Calculated properties

Q: What does r2SCAN+U give for Co2Pt2O7 (Fd-3m)?
A: The phonon free energy at 50 K is 69 meV atom⁻¹, the phonon free energy at 100 K is 68 meV atom⁻¹, the phonon free energy at 200 K is 59 meV atom⁻¹, the phonon free energy at 298 K is 43 meV atom⁻¹, the phonon free energy at 600 K is -41 meV atom⁻¹ and the phonon free energy at 1000 K is -208 meV atom⁻¹.